| crystal | space group | system | theory | volume [Å³ per atom] |
|---|---|---|---|---|
| Ca5S6Sr | C2/m | - | HSE06 | 23.9 |
| FeMn2CoAl2 | I4/mmm | - | MACE-MPA-0 (machine-learned potential) | 12.2 |
| Re3S2SeTe3 | Cm | at 6 GPa | HSE06+D3(BJ) | 18.5 |
| CdHg5Se2Te4 | Cm | at 2 GPa | r2SCAN | 32.0 |